According to r2SCAN+U, Cu6CrO8 (space group Fm-3m, No. 225) has a 3d orbital population per Cu atom (occupied states) of 9.2, a centre of gravity of the occupied Cu 3d states with respect to the top of the valence band of -4.42 eV, a 3d orbital population per Cr atom (occupied states) of 3.9, a centre of gravity of the occupied Cr 3d states with respect to the top of the valence band of -3.63 eV, a 2p orbital population per O atom (occupied states) of 5.1 and a centre of gravity of the occupied O 2p states with respect to the top of the valence band of -4.32 eV. At the HSE06 level, KVBr3 (space group P63/mmc, No. 194) shows a theoretical band gap E_g of 4.1 eV. At the r2SCAN+rVV10 level, Y3In3TiTe8 (space group R-3m, No. 166) shows a 5s orbital population per Te atom (occupied states) of 1.7, an occupied Te 5s band center relative to the Fermi level of -11.33 eV, a 5p orbital population per Te atom (occupied states) of 4.5 and an occupied Te 5p band center relative to the Fermi level of -2.88 eV. According to r2SCAN+rVV10, RbP (space group Pnma, No. 62) has a spectral width of the hyperbolic regime of 1.13 eV and an average imaginary part of the interband relative permittivity (800–2500 nm) of 1.4.